Computed values

Compound, Space group, Method, ΔEf [eV atom⁻¹]
Hg1 I6 W1, "P-1, no. 2", r2SCAN+rVV10, -0.19
Bi1 Cu1 O6 V1, "P-1, no. 2", r2SCAN+rVV10, -1.54
LaV3O6, C2221, r2SCAN+U, -2.83
C1 O5 Te1, "P-1, no. 2", r2SCAN+rVV10, -1.03
Ga1 Mo1 O6 Y1, "Pna21, no. 33", r2SCAN+rVV10, -2.70
InGa3Se6, P1, r2SCAN+rVV10, -0.68
As1 Co1 Cu1 O5, "P-1, no. 2", r2SCAN+U+rVV10, -1.09
Sr2LaGaS5, Pnma, r2SCAN meta-GGA, -2.03